Within HSE06, a complex of C-site N and C-site B in β-silicon carbide (3C polytype, charge +1, spin 1/2, about Cs symmetry, nucleus: Si with 2 C at 1.87 Å, 1 B at 1.91 Å and 1 N at 1.92 Å, 1.91 Å from the atom with the most spin) (remark: the isotropic part lacks core polarization) is found to have a ²⁹Si A-tensor principal component of least magnitude of 24.1 MHz, a ²⁹Si principal hyperfine coupling constant (intermediate in magnitude) of 24.5 MHz and a largest-magnitude principal value of the ²⁹Si hyperfine tensor of 25.5 MHz. A complex of a substitutional Se dopant and a substitutional Ge dopant in silicon-I (charge +1, spin 1/2, about C3v symmetry, nucleus: Si with 4 Si at 2.35 to 2.36 Å, 9.96 Å from the atom with the most spin, mean of 3 alike) was studied in HSE06 (remark: probably depends on the cell's size; the isotropic part lacks core polarization), where its ²⁹Si A-tensor principal component of least magnitude equals -12.2 MHz, its ²⁹Si principal hyperfine coupling constant (intermediate in magnitude) equals -12.2 MHz and its largest-magnitude principal value of the ²⁹Si hyperfine tensor equals -13.3 MHz. Si-site Co in disilicon dinitride oxide (Cmc21) (charge +1, spin 3, about C1 symmetry, nucleus: Si with 1 O at 1.61 Å and 3 N at 1.71 to 1.75 Å, 3.09 Å from the atom with the most spin) was studied in HSE06 (remark: the isotropic part lacks core polarization), where its ²⁹Si A-tensor principal component of least magnitude equals 2.75 MHz, its ²⁹Si principal hyperfine coupling constant (intermediate in magnitude) equals 3.66 MHz and its largest-magnitude principal value of the ²⁹Si hyperfine tensor equals 3.99 MHz. Within HSE06, a complex of the F interstitial and Si-site B in zinc-blende Si0.5Ge0.5 (an ordered alloy, charge -1, spin 1/2, about C3v symmetry, nucleus: Si with 4 Ge at 2.40 to 2.41 Å, 3.83 Å from the atom with the most spin, mean of 3 alike) (remark: this charge is never the stable one; probably depends on the cell's size; rough, as it's sensitive to the k-mesh; the isotropic part lacks core polarization) is found to have a ²⁹Si A-tensor principal component of least magnitude of -9.16 MHz, a ²⁹Si principal hyperfine coupling constant (intermediate in magnitude) of -9.62 MHz and a largest-magnitude principal value of the ²⁹Si hyperfine tensor of -9.64 MHz. Within HSE06, a complex of Al-site Zr and Al-site Si in α-alumina (R-3c) (charge -1, spin 1/2, about C1 symmetry, nucleus: Si with 3 O at 1.74 to 1.76 Å, part of the defect, 2.5 Å from the atom with the most spin) (remark: this charge is never the stable one; the isotropic part lacks core polarization) is found to have a ²⁹Si A-tensor principal component of least magnitude of 85.4 MHz, a ²⁹Si principal hyperfine coupling constant (intermediate in magnitude) of 89.4 MHz and a largest-magnitude principal value of the ²⁹Si hyperfine tensor of 90.3 MHz. A complex of the Na interstitial and Si-site Ga in alpha-quartz silica (P3221) (charge +1, spin 1/2, about C1 symmetry, nucleus: Si with 4 O at 1.60 to 1.62 Å, 3.68 Å from the atom with the most spin) was studied in HSE06 (remark: HSE06, which gave the structure, may spread the hole too far; the isotropic part lacks core polarization), where its ²⁹Si A-tensor principal component of least magnitude equals 2.96 MHz, its ²⁹Si principal hyperfine coupling constant (intermediate in magnitude) equals 3.49 MHz and its largest-magnitude principal value of the ²⁹Si hyperfine tensor equals 3.95 MHz. A complex of O-site N and Si-site B in zircon-type hafnium silicate (charge -1, spin 1/2, about Cs symmetry, nucleus: Si with 4 O at 1.62 to 1.63 Å, 4.12 Å from the atom with the most spin) was studied in HSE06 (remark: the isotropic part lacks core polarization), where its ²⁹Si A-tensor principal component of least magnitude equals 0.61 MHz, its ²⁹Si principal hyperfine coupling constant (intermediate in magnitude) equals 1.15 MHz and its largest-magnitude principal value of the ²⁹Si hyperfine tensor equals 1.27 MHz. Mg on Si's site next to Si on N's site in β-Si3N4 (P63/m) (charge -2, spin 1/2, on the N site with 3 Si at a mean 1.74 Å, about Cs symmetry, nucleus: Si with 2 Si at 2.21 Å and 1 Mg at 2.46 Å, part of the defect and with the most spin) was studied in HSE06 (remark: the isotropic part lacks core polarization), where its ²⁹Si A-tensor principal component of least magnitude equals 18.9 MHz, its ²⁹Si principal hyperfine coupling constant (intermediate in magnitude) equals 22.6 MHz and its largest-magnitude principal value of the ²⁹Si hyperfine tensor equals -195 MHz.